First-principles data

| Formula | Space group | Case | Theory | Remark | Result |
|---|---|---|---|---|---|
| one K atom on free-standing graphene with a N-substituted C monovacancy (3 N atoms replacing the rim atoms) | - | at the transition state for passing through | r²SCAN+rVV10 | - | sheet distortion energy (E_dist) 6.54 eV |
| wurtzite AlN | P63mc | B on Al's site, charge +1, spin 1/2, about Cs symmetry, nucleus: Al with 4 N at 1.87 to 1.90 Å, 1.9 Å from the atom with the most spin | HSE06 | the isotropic part lacks core polarization | aluminum-27 A-tensor principal value closest to zero -22.0 MHz; principal ²⁷Al hyperfine coupling of second-largest magnitude -25.8 MHz; largest-magnitude principal component of A(²⁷Al) -26.5 MHz |
| amorphous indium-gallium oxide (1:1 In:Ga) | - | In atom (bonded to 6 O at 2.13 to 2.58 Å), defect-free, quenched sample 3 | LAK on r²SCAN geometries | such values missed their lab check, which had only other elements; a learned potential made the glass | ¹¹⁵In quadrupolar coupling constant C_Q 248 MHz |
| gaseous RuF2Cl⁺ | - | quintet, cation of: chlorodifluororuthenium | PBE0-D3(BJ)//ωB97X-D3(BJ) | a ground state's spin is unsure | ΔE_elec(triplet − quintet) 0.14 eV |